Computed values

Compound; Symmetry; Case; Theory; Density of states within about 0.4 eV of the Fermi level [states/eV per atom]; Spin polarisation near the Fermi level [%]; Net spin moment of the cell [μB]; Largest spin moment on one atom [μB]
MoWCo4 intermetallic; #216; Co_Mo^0, calculated in a cell of 24 atoms; PBE; 1.494; -20.57; 10.07; 1.249